At the CCSD(T)//ωB97X-D3(BJ) level, the gas-phase dissociation RuEt(CO) → RuEt + CO (remark: not checked against measurements; a species has a lower, rearranged form) shows a bond dissociation energy at 0 K of 2.38 eV.
At the r2SCAN-D4//ωB97X-D3(BJ) level, the gas-phase dissociation GaMe2Ph → GaMePh + CH3 (remark: not checked against measurements) shows a bond dissociation energy at 0 K of 3.03 eV.
At the CCSD(T)//ωB97X-D3(BJ) level, the removal of one fluorine atom from an isolated IrF$_2$Cl$_2$ molecule to leave IrFCl$_2$ (remark: not checked against measurements) shows a bond dissociation energy at 0 K of 3.29 eV.
At the ωB97M-V//ωB97X-D3(BJ) level, the gas-phase dissociation InH2(OSiMe3) → InH(OSiMe3) + H (remark: not checked against measurements) shows a bond dissociation energy at 0 K of 2.97 eV.
At the r2SCAN-D4//ωB97X-D3(BJ) level, the gas-phase dissociation Hacnac → CH3NHC(CH)CH3 + CH3CO (parent molecule: 4-methylamino-3-penten-2-one) (remark: not checked against measurements) shows a bond dissociation energy at 0 K of 4.48 eV.
According to r2SCAN-D4//ωB97X-D3(BJ), the removal of one bromine atom from an isolated ZrCl$_2$Br$_2$ molecule to leave ZrCl$_2$Br (remark: not checked against measurements) has a bond dissociation energy at 0 K of 4.29 eV.
According to CCSD(T)//ωB97X-D3(BJ), the removal of one bromine atom from an isolated CoBr(CO)$_2$ molecule to leave Co(CO)$_2$ (remark: not checked against measurements) has a bond dissociation energy at 0 K of 3.12 eV.
According to ωB97M-V//ωB97X-D3(BJ), the gas-phase dissociation SeO(OH)2 → SeO(OH) + OH (remark: not checked against measurements) has a bond dissociation energy at 0 K of 2.84 eV.
At the B2GP-PLYP-D3(BJ)//ωB97X-D3(BJ) level, the gas-phase dissociation V(SiH3)Cl3 → VCl3 + SiH3 (remark: not checked against measurements; spin-contaminated) shows a bond dissociation energy at 0 K of 1.32 eV.
At the PBE0-D3(BJ)//ωB97X-D3(BJ) level, the gas-phase dissociation FeMe2 → FeMe + CH3 (remark: not checked against measurements) shows a bond dissociation energy at 0 K of 2.57 eV.
At the r2SCAN-D4//ωB97X-D3(BJ) level, the gas-phase dissociation Co(CO)2(NO)(NCMe) → Co(CO)(NO)(NCMe) + CO (NCMe: acetonitrile) (remark: not checked against measurements) shows a bond dissociation energy at 0 K of 1.66 eV.
According to PBE0-D3(BJ)//ωB97X-D3(BJ), the gas-phase dissociation InCl3(NCMe) → InCl2(NCMe) + Cl (NCMe: acetonitrile) (remark: not checked against measurements) has a bond dissociation energy at 0 K of 3.91 eV.
According to PBE0-D3(BJ)//ωB97X-D3(BJ), the gas-phase dissociation Zr(NH2)(NMe2) → Zr(NH2) + NMe2 (remark: not checked against measurements; a ground state's spin is unsure) has a bond dissociation energy at 0 K of 3.83 eV.
At the B2GP-PLYP-D3(BJ)//ωB97X-D3(BJ) level, the gas-phase dissociation Si(nPr) → Si + nPr (remark: not checked against measurements) shows a bond dissociation energy at 0 K of 2.77 eV.
At the r2SCAN-D4//ωB97X-D3(BJ) level, the gas-phase dissociation ReO(OH) → ReO + OH (remark: not checked against measurements; a ground state's spin is unsure; lacks the spin-orbit correction) shows a bond dissociation energy at 0 K of 5.18 eV.
According to ωB97M-V//ωB97X-D3(BJ), the removal of one chlorine atom from an isolated GeHFCl$_2$ molecule to leave GeHFCl (remark: not checked against measurements) has a bond dissociation energy at 0 K of 4.02 eV.